Q: What does optB86b-vdW give for PtLi2I6 (R-3)?
A: The net magnetization is 0.00 μB/atom.